When C49 HfSi2(001) surface (space group #63) (7.3 Å thick layer) is calculated with DFT (PBEsol), the surface energy is 1.7 J/m2.

When an In dopant on a Cd site in ordered Cd0.5Hg0.5Se0.5Te0.5 (space group #160) (1/7 substitution) is calculated with DFT (PBEsol), the substitution energy is 0.6 eV.